Calculated properties

crystal & space group & system & functional & remark & ¹⁴N Fermi contact hyperfine constant [MHz] & ¹⁴N anisotropic hyperfine constant b (A∥ = a + 2b) [MHz] \\
\hline
β-trisilicon tetranitride & #176 & complex formed by a vacancy on the N sublattice and a P dopant on a Si site (V$_{N}$–P$_{Si}$), charge -3, spin 1/2, on the N site with 3 Si at a mean 1.74 Å, about Cs symmetry, nucleus: N with 2 Si at 1.62 to 1.63 Å, 2.51 Å from the atom with the most spin, mean of 2 alike & r2SCAN on HSE06 geometries & its atoms moved far from the named sites; in a test radical the isotropic part was over 25% off the all-electron value & 10.9 & 2.24 \\